BiCdKCl6 (space group P312, trigonal) was studied in MACE-MPA-0 (machine-learned potential), where its bulk modulus B_0 equals 12 GPa. Zn substituting for Al (ZnAl) in AlIn2Zr3 (space group P4/mmm, tetragonal) (1 in 4) was studied in DFT-PBEsol, where its density of states N(E) averaged over approximately E_F ± 0.4 eV equals 0.696 states/eV per atom. Within DFT (r2SCAN), ZnCu6Pt (space group P4/mmm, tetragonal) is found to have a density of states N(E) averaged over approximately E_F ± 0.4 eV of 0.269 states/eV per atom. A neutral Sn-on-Mg antisite defect (SnMg) (14-fold site) in SnAg2PdMg4 (space group R-3m, rhombohedral) (32-atom cell) was studied in SG4, where its density of states N(E) averaged over approximately E_F ± 0.4 eV equals 0.298 states/eV per atom. Within optPBE-vdW, Mn substituting for Cr (MnCr) in CrNa3H6 (space group R-3, rhombohedral) (1 in 7) (remark: doubtful: it includes the strain energy of another functional's geometry) is found to have an energy of substitution of 0.30 eV. Within DFT-PBEsol, GaAlPSb (space group Cm) (remark: doubtful: the gap is so narrow that the bands may be inverted) is found to have a conduction-band effective mass of 0.21 m_e. Within DFT (r2SCAN), N substituting for O (NO) (next to 3 Ga) in Ga2InScO6 (space group Cm, monoclinic) (1 in 18) is found to have a calculated max. energy gap near E_F of 2.106 eV and a calculated highest occupied to lowest unoccupied eigenvalue gap of 2.106 eV. ordered ZnSn0.5Si0.5P2 (space group C2, monoclinic) was studied in DFT-PBEsol, where its orientationally averaged effective hole mass (harmonic average) equals 0.224 m_e and its ΔE_mix vs. I-42d ZnSnP2 and I-42d ZnSiP2 equals 7.481 meV atom⁻¹. The (100) surface of IrRh2Co4 (space group C2/m) (12.7 Å film) was studied in HSE12s, where its density of states N(E) averaged over approximately E_F ± 0.2 eV equals 0.293 states/eV per atom, its spin polarisation in the vicinity of the Fermi level equals -16.06 % and its max. atomic spin moment m_s equals 2.546 μB. Within DFT (r2SCAN), BaInAlTe4 (space group P4/nbm) is found to have an orientationally averaged effective hole mass (harmonic average) of 0.753 m_e. N substituting for S (NS) in Sn2Pd3S2 (space group I213, cubic) (1 in 8) was studied in hybrid DFT (HSE06), where its density of states N(E) averaged over approximately E_F ± 0.4 eV equals 0.265 states/eV per atom. A nanosheet of PdN2O6 was studied in hybrid DFT (HSE06), where its valence band maximum below the vacuum level equals 8.35 eV. Mg substituting for Zn in ScCo2ZnGe2 (space group P-3m1) (1 in 6) was studied in DFT (LDA) (remark: doubtful: it includes the strain energy of another functional's geometry), where its energy of substitution equals 0.12 eV. Within HSEsol+SOC, HgSr2Ge(1 1 0) (space group Fm-3m, cubic) (13.6 Å film) is found to have a calculated VBM–CBM gap of 0.00 eV. A neutral Cs vacancy defect (VCs) in CsCO3 (space group R-3c, rhombohedral) (40-atom cell, from the pure elements) was studied in DFT (r2SCAN) (remark: doubtful: the cells may be in different spin or electronic states, so their differences needn't come from the stated change), where its energy of formation equals 2.68 eV. Within HISS, YLaS3 (space group P21/m, monoclinic) is found to have a calculated E_g (direct) of 2.100 eV. Within DFT (r2SCAN), CuSbSe(0 1 0) (space group Pnma, orthorhombic) (6.1 Å film) is found to have a specific surface energy of 0.36 J/m². Within DFT-PBEsol, Cu3ZnO4 (space group Pm-3m, cubic) is found to have a density of states N(E) averaged over approximately E_F ± 0.4 eV of 0.543 states/eV per atom, a shear modulus (VRH average) of 48.87 GPa, an E_VRH of 135.6 GPa, a Poisson's ratio (Voigt–Reuss–Hill average) of 0.388, a longitudinal wave speed c_L in a polycrystal of 6.099 km/s and a polycrystalline transverse sound velocity of 2.613 km/s. PdSrAs (space group Cmcm, orthorhombic) was studied in SevenNet-0 (machine-learned potential), where its bulk modulus B_0 equals 61 GPa. Nb substituting for La (NbLa) in anti-ThCr2Si2-type BiLa2O2 (1 in 10) was studied in r²SCAN+rVV10, where its energy of substitution equals 4.05 eV. Within DFT (r2SCAN), a (0001) film of TiZn3 (about 8 Å thick, with Cd for the outermost Zn) is found to have a density of states N(E) averaged over approximately E_F ± 0.2 eV of 0.482 states/eV per atom, a spin polarisation in the vicinity of the Fermi level of 30.60 % and a max. atomic spin moment m_s of 1.369 μB. AuMoTi2(1 1 0) (space group Fm-3m, cubic) (4.5 Å film) was studied in HISS, where its work function equals 4.46 eV. La substituting for Hf in Hf2S (space group P63/mmc) (1 in 16) was studied in hybrid DFT (HSE06), where its density of states N(E) averaged over approximately E_F ± 0.4 eV equals 0.271 states/eV per atom. The (110) surface of Mg4In2N (space group I41/amd) (6.2 Å film) was studied in r²SCAN+rVV10, where its work function equals 3.86 eV. Within DFT (LDA), Mn3Cr2V(1 0 1) (space group P4/mmm, tetragonal) (8.0 Å film) (remark: doubtful: it includes the strain energy of another functional's geometry) is found to have a specific surface energy of 3.67 J/m². Within DFT (LDA), In substituting for Al (InAl) in AlZn3 (space group I4/mmm, tetragonal) (1 in 8) is found to have a density of states N(E) averaged over approximately E_F ± 0.4 eV of 0.319 states/eV per atom. A neutral O vacancy (next to 1 Ru) in Sr4RuGaO8 (space group Cmmm) (28-atom cell) was studied in HSE12s (remark: not the ground state; doubtful), where its calculated max. energy gap near E_F equals 1.470 eV. Within DFT (LDA), a neutral Sr-on-Y antisite defect (SrY) in YMg4Sr3 (space group P4/mmm, tetragonal) (32-atom cell, from the pure elements) (remark: doubtful: it includes the strain energy of another functional's geometry) is found to have an energy of formation of -0.28 eV. Within DFT (r2SCAN), Cu2AgCo3(11-20) (space group P3m1, trigonal) (6.4 Å film) is found to have a magnetization M of 0.96 μ_B/atom. Within DFT-PBEsol, W substituting for vanadium (W_V) (site 1 of 7) in MnV15 (space group Cmmm, orthorhombic) (1 in 30) is found to have a density of states N(E) averaged over approximately E_F ± 0.4 eV of 1.433 states/eV per atom. SnCuSbSe3(0 1 0) (space group P21/m, monoclinic) (8.0 Å film) was studied in HSE12s (remark: doubtful: it includes the strain energy of another functional's geometry), where its specific surface energy equals 0.15 J/m². Fe substituting for Ni in ZrNiBi (space group F-43m) (1 in 8) was studied in BEEF-vdW, where its density of states N(E) averaged over approximately E_F ± 0.4 eV equals 0.645 states/eV per atom.